Computed values

(010) Sn2PbSi surface (P21/m), 8.9 Å thick layer
functional: PET-MAD-S 1.6 (machine-learned potential)
surface energy: 0.71 J/m2

cupric oxide (CuO) (P42/mmc), (101) surface, 5.1 Å thick layer
functional: PBE
surface energy: 0.46 J/m2

(100) TiWTe8 surface (P422), 12.9 Å thick layer
functional: PBEsol
surface energy: 0.23 J/m2

(0001) Rh3Si2 surface (P-3m1), 10.1 Å thick layer
functional: MACE-MPA-0 (machine-learned potential)
surface energy: 1.85 J/m2

(11-20) ordered In0.5Ga0.5As0.5Sb0.5 surface (P3m1), 4.3 Å thick layer
functional: PET-OMat-S (machine-learned potential)
surface energy: 0.25 J/m2

(010) ordered Mg0.6Zn0.4O surface (Immm), 6.4 Å thick layer
functional: MACE-MPA-0 (machine-learned potential)
surface energy: 0.75 J/m2

(0001) β-silicon nitride surface, 4.4 Å thick layer
functional: PBEsol
surface energy: 3.06 J/m2
expt.: Si3N4 (phase not stated): mean surface energy 1.8 J/m² (powder, clean, not oxidised)

GaP (R-3m), (0001) surface, 19.3 Å film
functional: LDA
remark: doubtful: it includes the strain energy of another functional's geometry
surface energy: 1.69 J/m2
expt.: GaP (zinc-blende, F-43m): surface energy 1.9 J/m² ((110) face)

(110) Fe2CoNi surface (P4/mmm), 8.1 Å thick layer
functional: LDA
remark: doubtful: the cells may differ in a second way, such as a distortion that only some of them made, so their differences needn't come from the stated change
surface energy: 2.42 J/m2

(001) Li4NF surface (I41/a), 9.8 Å thick layer
functional: PET-MAD-S 1.6 (machine-learned potential)
surface energy: 0.75 J/m2

TaWMoP3 (P3m1), (11-20) surface, 4.8 Å film
functional: PET-OMat-S (machine-learned potential)
surface energy: 2.07 J/m2

(001) clinopyroxene magnesium metagermanate surface, 5.1 Å thick layer
functional: PBE
remark: doubtful: it includes the strain energy of another functional's geometry
surface energy: 1.08 J/m2

AuCu3-type YSn3 (Pm-3m), (111) surface, 5.4 Å film
functional: PET-OMAD-S (machine-learned potential)
surface energy: 0.58 J/m2

(100) Au3Bi surface (Pmmn), 6.8 Å thick layer
functional: PBEsol
surface energy: 0.90 J/m2

alpha-SnS (Pnma), (010) surface, 8.0 Å film
functional: WC
remark: doubtful: it includes the strain energy of another functional's geometry
surface energy: 0.44 J/m2

(11-20) LiCuClBr surface (P3m1), 3.9 Å thick layer
functional: WC
remark: doubtful: it includes the strain energy of another functional's geometry
surface energy: 0.23 J/m2